Crystal & Space group & System & Theory & Result \\
\hline
monoclinic Ru2FeNi & C2/m & ε_biax = -2.4% in the (001) plane & DFT (PBEsol) & longest distance from Fe to its first shell of neighbours 2.626 Å; strain normal to the (001) plane 2.195 % \\
orthorhombic iron monoboride (FeB) & Pnma & uniaxial strain ε = -4.5% along [100] & DFT (PBEsol) & longest distance from Fe to its first shell of neighbours 2.116 Å; mean transverse strain 1.836 % \\
orthorhombic iron disulfide & - & ε_biax = -1% in the (001) plane & DFT-LDA & longest distance from Fe to its first shell of neighbours 2.194 Å; strain normal to the (001) plane 0.552 % \\
goethite (HFeO2) & Pnma & +1% uniaxial strain along [100] & DFT (PBE) & longest distance from Fe to its first shell of neighbours 2.176 Å; mean transverse strain -0.285 % \\
orthorhombic Fe5Co2 & Fmmm & ε_biax = +2.4% in the (001) plane & DFT (PBEsol) & longest distance from Fe to its first shell of neighbours 2.480 Å; strain normal to the (001) plane -1.781 % \\
orthorhombic Fe2Co3Ni3 & Pmmm & ε_biax = +4.5% in the (001) plane & DFT (PBEsol) & longest distance from Fe to its first shell of neighbours 2.581 Å; strain normal to the (001) plane -6.157 % \\
MnFeCoNi & Pmm2 & - & DFT (PBEsol) & longest distance from Fe to its first shell of neighbours 2.508 Å \\
FeCoNi & P2/m & +1.6% uniaxial strain along [001] & DFT (PBE) & longest distance from Fe to its first shell of neighbours 2.601 Å; mean transverse strain -0.351 % \\
monoclinic MnFeB8 & P2/m & uniaxial strain ε = -1% along [001] & DFT (PBE) & longest distance from Fe to its first shell of neighbours 2.248 Å; mean transverse strain 0.178 % \\
monoclinic Co2PdFe & P21/m & ε_biax = -2.25% in the (001) plane & DFT (PBEsol) & longest distance from Fe to its first shell of neighbours 2.587 Å; strain normal to the (001) plane 3.418 % \\
monoclinic Fe2InP & P21 & ε_biax = -2.4% in the (100) plane & DFT (PBEsol) & longest distance from Fe to its first shell of neighbours 2.262 Å; strain normal to the (100) plane 2.665 % \\
orthorhombic iron carbide (Fe3C) & Pnma & - & DFT (PBEsol) & longest distance from Fe to its first shell of neighbours 1.968 Å \\
orthorhombic FeNiB2 & Amm2 & - & DFT (PBE) & longest distance from Fe to its first shell of neighbours 2.154 Å \\
orthorhombic FeCoB & Amm2 & uniaxial strain ε = +1.5% along [100] & DFT (PBE) & longest distance from Fe to its first shell of neighbours 2.705 Å; mean transverse strain -0.470 % \\
monoclinic LuFe2O4 & C2/m & ε_biax = +2% in the (001) plane & DFT (PBE) & longest distance from Fe to its first shell of neighbours 2.139 Å; strain normal to the (001) plane -2.486 % \\
orthorhombic FeCoPtNi & Pmmm & ε_biax = +1% in the (001) plane & DFT (PBEsol) & longest distance from Fe to its first shell of neighbours 2.584 Å; strain normal to the (001) plane -1.006 % \\
orthorhombic CoFe & Amm2 & uniaxial strain ε = -1% along [001] & DFT (PBE) & longest distance from Fe to its first shell of neighbours 2.471 Å; mean transverse strain 0.292 % \\
orthorhombic FePtNi2 & Pmma & uniaxial strain ε = -1.2% along [100] & DFT (PBEsol) & longest distance from Fe to its first shell of neighbours 2.767 Å; mean transverse strain 0.361 % \\
orthorhombic iron(III) tantalate (FeTaO4) & F222 & uniaxial strain ε = +1.6% along [100] & DFT (PBEsol) & longest distance from Fe to its first shell of neighbours 2.107 Å; mean transverse strain -0.574 % \\
orthorhombic Fe3Co5B4 & Amm2 & uniaxial strain ε = +1% along [010] & DFT (PBE) & longest distance from Fe to its first shell of neighbours 2.719 Å; mean transverse strain -0.340 % \\
orthorhombic Pt3Fe & Cmmm & - & DFT (PBEsol) & longest distance from Fe to its first shell of neighbours 2.742 Å \\
monoclinic FeCo2NiB4 & Pm & at p = 4 GPa & DFT (PBE) & longest distance from Fe to its first shell of neighbours 2.143 Å; change in volume -1.443 % \\
MnFeNi2 & Pmmm & +0.75% biaxial strain in the (010) plane & DFT (PBEsol) & longest distance from Fe to its first shell of neighbours 2.495 Å; strain normal to the (010) plane -0.735 % \\
orthorhombic FeTeSe & Pmn21 & uniaxial strain ε = -1.5% along [010] & DFT (PBEsol) & longest distance from Fe to its first shell of neighbours 2.474 Å; mean transverse strain 0.374 % \\
orthorhombic Fe2PtNi & Pmm2 & ε_biax = -1% in the (010) plane & DFT (PBEsol) & longest distance from Fe to its first shell of neighbours 2.642 Å; strain normal to the (010) plane 0.700 % \\
orthorhombic Fe4Co5Pt & Cmmm & uniaxial strain ε = -1% along [001] & DFT (PBEsol) & longest distance from Fe to its first shell of neighbours 2.824 Å; mean transverse strain 0.349 % \\
Fe5Co3 & C2/m & +2.4% biaxial strain in the (001) plane & DFT (PBEsol) & longest distance from Fe to its first shell of neighbours 2.486 Å; strain normal to the (001) plane -1.757 % \\
ScAu2FeO4 & C2/m & +0.5% biaxial strain in the (001) plane & r2SCAN meta-GGA & longest distance from Fe to its first shell of neighbours 2.066 Å; strain normal to the (001) plane -0.279 % \\